Simulation summary

| Formula | Space group | Case | Method | Remark | Result |
|---|---|---|---|---|---|
| Al3AuSr3Si2 | P-62m, #189 | - | r²SCAN | - | quadrupole coupling size (Au) 19.1 MHz; highest NQR line (Au) 9.53 MHz |
| IrNi5Fe2 | Pbam, #55 | 193Ir Mössbauer parameters | r²SCAN | - | quadrupole splitting (Ir) 0.73 mm/s; field gradient Vzz (Ir) 4.22 ×10²¹ V/m²; field gradient's asymmetry (Ir) 0.87 |
| ZnIr2Sr | R-3m, #166 | - | r²SCAN | - | field gradient Vzz (Ir) 12.5 ×10²¹ V/m²; field gradient's asymmetry (Ir) 0.00 |
| rhombohedral AlLaO3 | R-3c, #167 | Mg_{Al}–V_{Al} complex | r²SCAN | the host may rearrange around Mg_Al–v_Al(0); a level of Mg_Al–v_Al may be missing | transition level above valence band (0/-2) 0.53 eV |
| Au2ScY2 | P4/mbm, #127 | - | r²SCAN | - | elastic constant (C66) 31.4 GPa |
| Ba3ReN4 | Pmn21 | - | r²SCAN | - | electrons per atom (filled shells, Ba 5p) 5.9; band centre from the valence band top (filled shells, Ba 5p) -13.97 eV; electrons per atom (filled shells, Re 5d) 4.2; band centre from the valence band top (filled shells, Re 5d) -5.78 eV; electrons per atom (filled shells, N 2p) 4.3; band centre from the valence band top (filled shells, N 2p) -3.91 eV |
| CuPt7Ge2 | I4/mmm, #139 | - | r²SCAN | - | field gradient Vzz (Ge) -0.59 ×10²¹ V/m² |
| Cs2CuCl3F | Immm | - | r2SCAN+rVV10 shifted to the HSE06 gap | - | Abbe number 7.1 |
| Cs5BaI8 | I-4 | - | r²SCAN | - | magnon bandwidth 536 meV; spin wave stiffness 160 meV Å²; exchange stiffness 0.09 pJ/m |
| PdCo2Ta2 | P4/mbm, #127 | - | r²SCAN | - | mean spins by Hirshfeld partitioning (Co) 0.58 μB |
| hexagonal PrBr3(10-10)/cubic InSb(111)A | - | - | r2SCAN+rVV10 with HSE06 band edges | 4f levels left out | valence offset (film less substrate) -3.71 eV; conduction offset (film less substrate) 0.54 eV |
| VFrS3 | P-1, #2 | - | r2SCAN+rVV10 shifted to the HSE06 gap | - | refractive index at 589 nm (at 40° from a) 2.36; refractive index at 589 nm (at 47° from c) 2.61; refractive index at 589 nm (at 22° from b) 2.94 |
| IrNa6O6 | R-3, #148 | - | r²SCAN | - | field gradient Vzz (Ir) 0.026 ×10²¹ V/m²; field gradient's asymmetry (Ir) 0.00 |
| Mn2La2GeSi | P4mm, #99 | - | r2SCAN + SOC | - | orbital moments (spins along c, Mn) 0.004 μB; orbital moments (spins along a, Mn) 0.003 μB |
| HfCr2Li3S6 | C2/m, #12 | - | HSE06 | - | theoretical band gap 0.57 eV |
| OsSc4Cl4 | C2/c, #15 | - | r²SCAN | - | field gradient Vzz (Os) 14.1 ×10²¹ V/m²; field gradient's asymmetry (Os) 0.03; quadrupole coupling size (Os) 292 MHz; highest NQR line (Os) 146 MHz |